compound	symmetry	system	functional	result	experimental value
Ge₂Sb₂Se₂Te₃	Cm, no. 8	-	SevenNet-l3i5 (machine-learned potential)	lowest optical phonon at the zone centre (negative if imaginary) -102.3 cm⁻¹	-
In₂Ga₂SSe₃	P3m1, no. 156	under uniaxial strain of -3% in the [112̄0] direction	SevenNet-0+D3(BJ) (machine-learned potential)	lowest optical phonon at the zone centre (negative if imaginary) 15.29 cm⁻¹	-
V₃Mn₃Si₂	Pm, no. 6	-	MACE-MPA-0 (machine-learned potential)	lowest optical phonon at the zone centre (negative if imaginary) 152.1 cm⁻¹	-
Pt₂S₃Se	P3m1, no. 156	-	DFT (LDA)	lowest optical phonon at the zone centre (negative if imaginary) 50.82 cm⁻¹	-
ZrO2	P42/nmc	+2% uniaxial strain along [110]	DFT (PBEsol)	lowest optical phonon at the zone centre (negative if imaginary) 93.07 cm⁻¹; mean electronic relative permittivity 5.608; long-wavelength refractive index (mean over directions) 2.368	ZrO2 (tetragonal, P42/nmc): refractive index 2.05 (film, visible region, approximate); unstrained ZrO2 (tetragonal, P42/nmc): electronic permittivity 4.9 (average over directions)
rhombohedral Sb	R3̄m, no. 166	-	DFT (PBE)	lowest optical phonon at the zone centre (negative if imaginary) 102.6 cm⁻¹	-
Pb2ZrTiO6	Pmm2	-0.5% biaxial strain in the (001) plane	DFT (PBEsol)	lowest optical phonon at the zone centre (negative if imaginary) 41.49 cm⁻¹	-
BeHfSi	P6₃/mmc, no. 194	-	DFT (PBE)	lowest optical phonon at the zone centre (negative if imaginary) 126.0 cm⁻¹	-
HfNbC2	P4/mmm	-	DFT (r2SCAN)	lowest optical phonon at the zone centre (negative if imaginary) 187.2 cm⁻¹	-
ceria (CeO₂)	-	(111) in-plane biaxial strain of -1%	DFT (PBEsol)	lowest optical phonon at the zone centre (negative if imaginary) 280.1 cm⁻¹; mean electronic relative permittivity 7.775; long-wavelength refractive index (mean over directions) 2.788; birefringence (extraordinary less ordinary index) -0.044	unstrained CeO2 (Fm-3m): refractive index 2.18 (at 550 nm); unstrained CeO2 (fluorite, Fm-3m): electronic permittivity 5.31
Al₂PAs	R3m, no. 160	under uniaxial strain of -1% in the [11̄00] direction	DFT (PBEsol)	lowest optical phonon at the zone centre (negative if imaginary) 84.10 cm⁻¹; mean electronic relative permittivity 8.887; long-wavelength refractive index (mean over directions) 2.981	-
TaMoIn₆	P4/mmm, no. 123	-	SevenNet-l3i5 (machine-learned potential)	lowest optical phonon at the zone centre (negative if imaginary) -47.54 cm⁻¹	-
Cs₂RbI₃	I4/mmm, no. 139	under uniaxial strain of +1.5% in the [001] direction	MACE-MPA-0+D3(BJ) (machine-learned potential)	lowest optical phonon at the zone centre (negative if imaginary) 15.72 cm⁻¹	-
IrCu	P6̄m2, no. 187	+2.25% biaxial strain in (0001), no Poisson relaxation	DFT (PBEsol)	lowest optical phonon at the zone centre (negative if imaginary) 104.0 cm⁻¹	-
Li₄NH	I4₁/a, no. 88	(100) in-plane biaxial strain of +2%	DFT (PBEsol)	lowest optical phonon at the zone centre (negative if imaginary) 171.6 cm⁻¹; mean electronic relative permittivity 5.377; long-wavelength refractive index (mean over directions) 2.319	-
marcasite-type RuSb₂	-	+2.4% biaxial strain in (001), no Poisson relaxation	DFT (PBE)	lowest optical phonon at the zone centre (negative if imaginary) 82.78 cm⁻¹	-